First-principles data

When O3 adsorbed on α-cristobalite SiO2(101) with 4.9 single silanols per nm² (coverage 0.61 per nm², intact) is calculated with HSE06-D3//r2SCAN+rVV10 (remark: the same calculation in r2SCAN+rVV10 missed its lab check), the adsorption energy (negative if bound) is -0.25 eV.
We ran r2SCAN ΔSCF on r2SCAN+rVV10 geometries on a surface Si atom (bonded to 4 Ni and Si, and to Cl of the adsorbate; 0.1 Å above the adsorbate-free surface's top heavy atom; one of 3 alike) beside reacted InCl3 (split into In (on Ni) and 3 × Cl (on Si)) on clean (010)-oriented NiSi surface (Pnma convention, b shorter than a and c) (adsorbate coverage of 0.89 per nm²) (remark: its lab check passed, but had no case like this; the thin slab distorts; the surface is metastable, as it has a lower form; other products may be lower) and found that its core-level Si 2p3/2 binding energy (from the Fermi level, calibrated to one measured line) is 99.93 eV, its core-level Si 2p3/2 binding-energy shift (relative to the substrate's own line) is 0.37 eV, its initial-state part of the Si 2p3/2 shift (relative to the substrate's own line) is 0.27 eV and its final-state (screening) part of the Si 2p3/2 shift (relative to the substrate's own line) is 0.10 eV.
When the F⁻ + SnH2 dissociation channel of isolated SnH2F⁻ is calculated with ωB97M-V//ωB97X-D3(BJ) (remark: not checked against measurements), the dissociation energy at 0 K is 2.88 eV.
When a Ga atom (bonded to 4 O; 3.13 Å from the defect) at an O vacancy (charge +2; the missing O was bonded to 2 In and 2 Zn; nearest metals Zn at 2.3 Å, In at 2.6 Å, Zn at 2.8 Å, In at 2.8 Å and Ga at 3.1 Å) in amorphous In-Ga-Zn-O (In:Ga:Zn = 5:1:3) is calculated with r2SCAN (remark: such values missed their lab check; a learned potential made the glass; includes a lasting rearrangement of the glass), the quadrupole coupling C_Q of ⁷¹Ga is 10.3 MHz and the field-gradient asymmetry η is 0.21.